vdW-DF2 run on Si(nPr)(OMe)3 adsorbed on W(110), with half a layer of O in threefold hollows (2×1), molecularly adsorbed at 0.59 per nm² finished: minimum O-W distance between adsorbate O and surface W = 2.64 Å